Simulation summary

triclinic Ag16Cu8P8SeS31 (space group P1, No. 1) | r2SCANh | volume 20 Å³ per atom
orthorhombic CuPS (space group Pnma, No. 62), (011) surface plane | r²SCAN | γ_surf 0.5 J m-2
tetragonal Sr3Ga2O6 (space group I4/mmm, No. 139) | HSE | n-type Fermi surface complexity factor Nv*K* from HSE06 1.1 | minimum eigenvalue of the electron effective mass tensor at the HSE06 level 0.32 m0 | effective mass m* of electrons along the axis of largest mass from the HSE06 hybrid functional 0.92 m0 | min[E_CB2(k) − E_CB1(k)] for k near the CBM (HSE06) 1.54 eV | assured Fermi surface complexity factor for electrons from HSE06 1.1 | assured electron density-of-states effective mass (HSE06) 0.43 m0
monoclinic PbZrO4 (space group P2/c, No. 13) | GGA-PBEsol | magnetization M 0.0 μB per atom
Ti3P-type Ta3Si, oxygen interstitial defect | r²SCAN | O binding energy (one added atom) 2.57 eV | relaxation volume of one O interstitial 9.1 Å³ | change in total magnetic moment of the cell on adding one O atom 0.00 Bohr magnetons
tetragonal RbCu4S3 (space group P4/mmm, No. 123), (102) surface plane | r²SCAN | work function 4.4 eV
InNb3O9 (space group P21/m) | r2SCAN+rVV10 | crystal density 5.77 g cm⁻³ | energy above the convex hull of competing phases 62 meV per atom | atomisation energy per atom 6.44 eV/atom
triclinic AgTe5 (space group P-1, No. 2) | optB86b-vdW | magnetization M 0.0 μB per atom
tetragonal HoGa6 (space group P4/nbm, No. 125), (201) surface plane | r²SCAN | work function 4.2 eV
Zr4Cu2In5 (space group C2/m), (100) surface | r²SCAN | γ_surf 0.9 J m-2
calcite-type FeBO3 | r²SCAN | shear modulus 102 GPa | tensile modulus 260 GPa [experiment: shear modulus = 115.1 GPa (trigonal, 298 K, Hill average from measured single-crystal stiffnesses, Brillouin scattering)]
tetragonal Pb5Bi3 (space group I4/mcm, No. 140), (310) surface plane | r2SCAN+rVV10 | γ_surf 0.4 J m-2
CaGeO3 perovskite (space group Pnma, No. 62) | r2SCANh | formation energy -2.5 eV/atom [experiment: CaGeO3 (triclinic, P-1): formation enthalpy = -1285.3 kJ/mol (298 K)]
monoclinic V3MoO6 (space group C2, No. 5) | HSE | volume 10 Å³ per atom
cubic V6MnGa (space group Pm-3, No. 200) | r²SCAN | highest magnetic moment on any atom 2.55 Bohr magnetons | μ0M 0.02 T | magnitude of the spin polarization at the Fermi level 2 % | E(lowest non-FM order) − E(FM) 128 meV per magnetic atom
monoclinic ScMgCo4B4 (space group P21/m, No. 11), (21-2) surface plane, ISPIN = 1 | r²SCAN | γ_surf 2.2 J m-2